monoclinic (P21/c) Hf0.5Zr0.5O2 with Ti on 12.5% of the cation sites, clamped to the polar phase's (111) plane at 0% biaxial strain, in its own lowest orientation, one quasi-random Hf14Zr14Ti4O64 cell by r2SCAN+rVV10 (remark: the monoclinic phase is strongly distorted) => mean O bond length 2.096 Å
polar Pca2₁ HfO2 containing Tm on 12.5% of cation sites together with compensating O-site vacancies on 3.12% of O sites, no applied stress, one SQS realization with cell contents Hf28Tm4O62 by r2SCAN+rVV10 => mean O bond length 2.136 Å